Calculated properties

Task: estimate the DFT (r2SCAN) result for NaCl-type ScBi.
Answer: cell volume per atom 27.1 Å³/atom

Task: estimate the hybrid DFT (HSE06) result for Li2Ta4O11 (R-3c).
Answer: cell volume per atom 12.0 Å³/atom

Task: estimate the DFT (r2SCAN) result for IrPt₅ (C2/m).
Answer: cell volume per atom 15.1 Å³/atom

Q: What does DFT (r2SCAN) give for ZrCoNi (Imma)?
A: The cell volume per atom is 13.8 Å³/atom.

Task: estimate the DFT (r2SCAN) result for SrCa₃Hf₄O₁₂ (Pm).
Answer: cell volume per atom 12.9 Å³/atom

Q: What does r²SCAN+rVV10 give for NiPt₂Te₂ (Ibam)?
A: The cell volume per atom is 18.3 Å³/atom.

Q: What does DFT (r2SCAN) give for Ca₄Ta₂O₉ (P3̄c1)?
A: The cell volume per atom is 13.4 Å³/atom.

Q: What does DFT (r2SCAN) give for Hf₄C₃O (Pm) (no spin)?
A: The cell volume per atom is 12.3 Å³/atom.